amorphous InGaZnO<sub>4</sub> cooled from the melt at 270 K/ps, Ga atom (bonded to 4 O; 3.70 Å from the defect) at an O vacancy (charge +2; the missing O was bonded to 1 Ga and 2 Zn; nearest metals Ga at 2.0 Å, Ga at 3.0 Å, Zn at 3.0 Å, Zn at 3.0 Å and Ga at 3.1 Å) | r²SCAN (remark: not checked against measurements; a learned potential made the glass; includes a lasting rearrangement of the glass; without the cell's charged background, about 0.2 eV higher per unit of positive charge; with the core hole its sign may differ) | ΔE<sub>B</sub>(Ga 1s, initial state) with respect to the pristine-film Ga average: 0.14 eV | Ga 1s BE shift (initial state only, same atom, defective minus pristine): 0.26 eV